First-principles data

gaseous MoCl5(NiPr2)⁻, doublet, anion of: pentachloro(diisopropylamido)molybdenum by ωB97X-D3(BJ) => largest Cl-Mo-N angle 180 degrees